{"compound": "Y₅Pd₂", "space_group": "C2/c, no. 15", "method": "r2SCAN meta-GGA", "remark": "another defect is cheaper", "lowest energy change on exchanging the positions of two dissimilar atoms [eV]": 3.61}